Calculated properties

r²SCAN predicts that cubic spinel CdCr2O4 has a ΔE_f of -2.13 eV atom⁻¹.

the study of a defect in HSE06 (with r²SCAN+rVV10's lattice and size correction) predicts that Ge-site Bi in triclinic Ge8 S1 Se7 [No. 2] has a HSE06 donor charge transition level below the conduction band minimum of 0.18 eV.